Computed values

* AlZr3C2 MAX phase [P63/mmc], point defect Y_Zr (6-fold site), substitution level 1/18: DFT (PBEsol) electronic density of states near the Fermi level (within about 0.4 eV) 0.349 states/eV per atom
* Ba2IrPt3Ge4 (barium iridium platinum germanide) [P-4m2]: BEEF-vdW electronic density of states near the Fermi level (within about 0.4 eV) 0.576 states/eV per atom
* A15 AuNb3, point defect Sc_Nb, substitution level 1/24: HSE06 hybrid DFT electronic density of states near the Fermi level (within about 0.4 eV) 0.909 states/eV per atom
* CuRbFCl2 (100) surface [I4/mcm], film thickness 14.6 Å: r2SCAN meta-GGA average distance from each atom to its closest neighbor 2.322 Å, distance between the top and bottom atomic planes of the slab 14.13 Å, separation of the closest pair of atoms 1.950 Å
* LaBi3Fe4O12 [Pm], neutral Fe-on-Bi antisite (site 2 of 3), 40-atom cell: HSE06 hybrid DFT calculated largest gap near EF 2.186 eV, calculated E_LUMO − E_HOMO 2.186 eV, net spin magnetisation per cell 45 Bohr magnetons, maximum spin magnetic moment on a single atom 4.180 Bohr magnetons
* ordered In0.5Ga0.5F3 (11-20) surface [R-3], film thickness 7.8 Å: GAM E_vac − E_CBM 5.93 eV
* AuCa2O2Br [R-3m]: DFT (PBEsol) bulk modulus K 62 GPa
* W2ReMoS6Se2, sheet: r2SCAN meta-GGA average distance from each atom to its closest neighbor 2.413 Å, z_max − z_min of the atomic positions 3.285 Å, unit cell dimension a 6.401 Å, unit cell dimension b 11.19 Å, mean Mo–neighbor distance (6 nearest neighbors) 2.445 Å, mean Re–neighbor distance (6 nearest neighbors) 2.437 Å
* Co-Pd-Ni compound Co2PdNi6 [C2/m], neutral point defect Pd_Ni (next to 3 Co and 9 Ni), supercell size: 36 atoms: r2SCAN meta-GGA electronic density of states near the Fermi level (within about 0.4 eV) 1.021 states/eV per atom, spin polarization near the Fermi level -73.05 %, net spin magnetisation per cell 33.83 Bohr magnetons, maximum spin magnetic moment on a single atom 2.047 Bohr magnetons
* ZnTa2O6 [P42/mnm], Ni substituting for Zn, 1 in 4: PBEsol+U net spin magnetisation per cell 1.999 Bohr magnetons, maximum spin magnetic moment on a single atom 1.770 Bohr magnetons
* Ti4GaAlN2 (titanium gallium aluminum nitride) [P-6m2], (11-20) surface plane, film thickness 7.4 Å: DFT-LDA electronic density of states near the Fermi level (within about 0.2 eV) 0.626 states/eV per atom
* ordered W0.75Mo0.25Ru3 [Pmm2]: r2SCAN+SOC electronic density of states near the Fermi level (within about 0.4 eV) 0.974 states/eV per atom
* In2TaNbN4 [P-6m2]: rev-vdW-DF2 (remark: doubtful: it includes the strain energy of another functional's geometry) heat of formation -0.47 eV/atom
* HfSTe [Pm]: rev-vdW-DF2 electronic density of states near the Fermi level (within about 0.4 eV) 0.185 states/eV per atom
* LaCN2F (100) surface [Cmcm], film thickness 7.7 Å: DFT (PBEsol) specific surface energy 0.64 J/m^2
* ferrous pyrophosphate, thin (010)-oriented layer, ≈12-Å-thick layer: r2SCAN meta-GGA E_vac − E_CBM 3.47 eV
* Al6P3AsSb2 [Pm], neutral point defect As_Sb (site 1 of 2), 24-atom host supercell, chemical potentials taken from the elemental phases: TM defect formation energy -0.77 eV
* Pt3PdTe8 (platinum palladium telluride) [C2/m], point defect I_Te (site 1 of 3), substitution level 1/24: DFT (PBEsol) electronic density of states near the Fermi level (within about 0.4 eV) 0.422 states/eV per atom
* Fe-Pd-Ni compound Fe3PdNi4 [Pmma], neutral point defect Pd_Fe (site 1 of 3), 32-atom host supercell, chemical potentials taken from the elemental phases: MACE-MPA-0 (machine-learned potential) defect formation energy 0.31 eV
* W-Cr compound WCr5 [C2/m], (100) surface plane, film thickness 8.6 Å: vdW-DF-cx work function Φ 4.39 eV
* V-Cu-Al compound V2CuAl [P4/mmm]: DFT-LDA electronic density of states near the Fermi level (within about 0.4 eV) 0.862 states/eV per atom
* Zn2Sr2Sb2O [P63/mmc], neutral point defect v_Sr (6-fold site), supercell size: 42 atoms: r2SCAN meta-GGA average outward relaxation of the first-neighbor shell around the defect -0.030 Å, maximum displacement of a host atom from its unrelaxed position 0.062 Å
* MgInBr3 (magnesium indium bromide) [Pnma], neutral point defect In_Mg, 40-atom host supercell, chemical potentials taken from the elemental phases: r2SCAN meta-GGA defect formation energy 3.02 eV
* V-Cr compound VCr [Imma], (110) surface plane, film thickness 9.4 Å: r2SCAN meta-GGA work function Φ 4.01 eV